Calculated properties

At the r²SCAN level, PSi (space group Fm-3m) shows a magnetic moment per atom of 0.0 Bohr magnetons per atom.

At the r²SCAN level, H<sub>5</sub>LaNi<sub>2</sub> (space group Cmm2) shows a magnetic moment per atom of 0.0 Bohr magnetons per atom.

At the PBEsol level, Ba<sub>2</sub>O<sub>6</sub>PbTl (space group Fm-3m) shows a magnetic moment per atom of 0.0 Bohr magnetons per atom.

At the r2SCAN+rVV10 level, PdBi2 (space group I4/mcm) shows a magnetic moment per atom of 0.0 Bohr magnetons per atom.

According to optB86b-vdW, CaF<sub>2</sub>H<sub>2</sub>Sr (space group P2<sub>1</sub>/m) has a magnetic moment per atom of 0.0 Bohr magnetons per atom.

At the r2SCAN+rVV10 level, Al<sub>3</sub>CLa<sub>2</sub>Th<sub>3</sub> (space group P6<sub>3</sub>/mcm) shows a magnetic moment per atom of 0.0 Bohr magnetons per atom.

At the r²SCAN level, LaBiS (space group P4/nmm) shows a magnetic moment per atom of 0.0 Bohr magnetons per atom.

According to r²SCAN, CsLuMgS<sub>3</sub> (space group Cmcm) has a magnetic moment per atom of 0.0 Bohr magnetons per atom.